First-principles data

Q: What does r2SCAN on HSE06 geometries give for the (Ti_Al + Li_Al) complex in wurtzite aluminum nitride (space group P6_3mc) (charge -2, spin 1/2, about Cs symmetry, nucleus: N with 2 Al at 1.82 Å, 1 Ti at 1.86 Å and 1 Li at 2.08 Å, 1.86 Å from the atom with the most spin) (remark: in a test radical the isotropic part was over 25% off the all-electron value)?
A: The isotropic part of the nitrogen-14 hyperfine tensor is -4.76 MHz and the dipolar hyperfine coupling T of ¹⁴N (A∥ = A_iso + 2T) is -0.61 MHz.

Task: estimate the HSE06 result for Be_B in h-boron nitride (at the measured lattice, charge 0, spin 1/2, about C2v symmetry, nucleus: N with 3 B at 1.44 to 1.45 Å, 4.24 Å from the atom with the most spin).
Answer: isotropic part of the nitrogen-14 hyperfine tensor 1.90 MHz, dipolar hyperfine coupling T of ¹⁴N (A∥ = A_iso + 2T) 2.32 MHz, ¹⁴N nuclear quadrupole coupling constant 0.28 MHz, electric field gradient asymmetry parameter 0.67, spin density integrated over the atom's Voronoi cell 0.043 electrons and PAW-sphere s spin population of the atom 0.001 electrons